Calculated properties

Ga1 Mn1 O5 Sr2 in Fmmm, orthorhombic / r²SCAN+U / elastic modulus c44 69.7 GPa / elastic modulus c55 66.5 GPa / elastic modulus c66 51.9 GPa
Ta4MnSi3 in I4/mcm / r2SCAN meta-GGA / elastic modulus c11 374 GPa / elastic modulus c12 145 GPa / elastic modulus c13 103 GPa / elastic modulus c33 382 GPa / elastic modulus c44 79.1 GPa / elastic modulus c66 154 GPa
Y2ZnGe in P21/m / r2SCAN meta-GGA / elastic modulus c11 144 GPa / elastic modulus c12 36.8 GPa / elastic modulus c13 48.4 GPa / elastic modulus c22 145 GPa / elastic modulus c23 49.4 GPa / elastic modulus c33 115 GPa
Ir3 Mg2 Nb1 in Cmmm, orthorhombic / r2SCAN meta-GGA / elastic modulus c11 346 GPa / elastic modulus c12 96.6 GPa / elastic modulus c13 131 GPa / elastic modulus c22 339 GPa / elastic modulus c23 136 GPa / elastic modulus c33 276 GPa
ordered ScIn0.5Al0.5 in Pmmm, orthorhombic / r2SCAN meta-GGA / elastic modulus c44 72.4 GPa / elastic modulus c55 59.9 GPa / elastic modulus c66 74.0 GPa
C6H12N2O5S in P-1 / r²SCAN+rVV10 / elastic modulus c44 10.5 GPa / elastic modulus c55 10.0 GPa / elastic modulus c66 10.1 GPa / elastic modulus c14 2.6 GPa / elastic modulus c15 5.1 GPa / elastic modulus c16 -5.5 GPa
ScZrTe4 in P2/m / r²SCAN+rVV10 / elastic modulus c44 23.2 GPa / elastic modulus c55 10.1 GPa / elastic modulus c66 9.9 GPa / elastic modulus c15 0.2 GPa / elastic modulus c25 -3.7 GPa / elastic modulus c35 3.8 GPa
Co1 Fe1 O12 V4 in P1, triclinic / r²SCAN+U / elastic modulus c24 6.2 GPa / elastic modulus c25 2.6 GPa / elastic modulus c26 3.8 GPa / elastic modulus c34 4.2 GPa / elastic modulus c35 1.4 GPa / elastic modulus c36 4.2 GPa
Ti1 Zr5 in Amm2, orthorhombic / r2SCAN meta-GGA / elastic modulus c11 171 GPa / elastic modulus c12 67.7 GPa / elastic modulus c13 62.6 GPa / elastic modulus c22 159 GPa / elastic modulus c23 62.4 GPa / elastic modulus c33 160 GPa
Mg1 Sc1 Zr6 in Amm2, orthorhombic / r2SCAN meta-GGA / elastic modulus c11 149 GPa / elastic modulus c12 58.6 GPa / elastic modulus c13 48.2 GPa / elastic modulus c22 129 GPa / elastic modulus c23 54.7 GPa / elastic modulus c33 140 GPa
Nb2 Rh1 Ti3 in Cmmm, orthorhombic / r2SCAN meta-GGA / elastic modulus c44 55.1 GPa / elastic modulus c55 49.6 GPa / elastic modulus c66 54.1 GPa
C10H19NO in P21 / r²SCAN+rVV10 / elastic modulus c44 11.3 GPa / elastic modulus c55 6.3 GPa / elastic modulus c66 5.9 GPa / elastic modulus c15 1.7 GPa / elastic modulus c25 -1.2 GPa / elastic modulus c35 -3.7 GPa